First-principles data

Q: What does r²SCAN on HSE06 geometries give for an O_N-Fe_Ga pair in wurtzite GaN [P6_3mc] (charge +1, spin 5/2, about Cs symmetry, nucleus: Ga with 4 N at 1.94 to 1.95 Å, 3.2 Å from the atom with the most spin, mean of 2 alike)?
A: The nuclear quadrupole coupling constant (NQCC) of gallium-69 is -4.30 MHz and the net unpaired spin inside the atomic Voronoi polyhedron is 0.012 electrons.

Task: estimate the PBEsol on HSE06 geometries result for a Zn_Ga-C_O pair in β-Ga2O3 [C2/m] (charge 0, spin 1/2, on the Ga site with 4 O at a mean 1.84 Å and the O site with 3 Ga at a mean 1.87 Å, about C1 symmetry, nucleus: Ga with 3 O at 1.84 to 1.88 Å and 1 C at 1.99 Å, 1.99 Å from the atom with the most spin).
Answer: nuclear quadrupole coupling constant (NQCC) of gallium-69 -31.4 MHz and net unpaired spin inside the atomic Voronoi polyhedron 0.021 electrons